| formula | symmetry | system | theory | remark | result |
|---|---|---|---|---|---|
| anation of [Fe(H2O)6]³⁺ by NO3⁻ in aqueous medium to yield [Fe(NO3)(H2O)5]²⁺ and H2O | - | ligand, in any protonation state: nitrate | PBE0-D3(BJ)/SMD//B3LYP-D4 with 12 explicit outer waters | the same calculation in ωB97M-V/SMD missed its lab check; the method's mean absolute error on like measurements is 2.2 log units | log K for binding at 25 °C -0.8 |
| reaction CH3* → CH2* + H* on Al-terminated RuAl(100) precovered with 5.6 CH3 per nm² | - | supercell area of 1.07 nm² | harmonic transition-state theory on RPBE//rev-vdW-DF2 | the layer rearranges into a higher form than its reference, and a lower one may exist | base-10 logarithm of the forward reaction rate constant in s⁻¹ at 200 °C -4.9; base-10 logarithm of the forward reaction rate constant in s⁻¹ at 300 °C -1.9; base-10 logarithm of the forward reaction rate constant in s⁻¹ at 400 °C 0.3 |
| a 5-layer stack of MoS2 in AbA BaB AcA BaB AbA stacking | - | sites lettered from the bottom, anions in capitals | r2SCAN+rVV10 | - | a (fixed at the monolayer value) 3.171 Å |
| Au | Fm-3m | free-standing 1.86 nm thick (100) film, 9 atomic layers, 300 K, current along [011] | DFT (r2SCAN) | not checked against measurements | ballistic conductance normalised to width 20.6 G₀/nm; ballistic conductance per unit cross-sectional area 0.859 ×10¹⁵ S/m²; ballistic conductance per unit area normalised by its bulk value 0.952; (σ/τ)/(σ/τ)_bulk at equal constant τ 0.893 |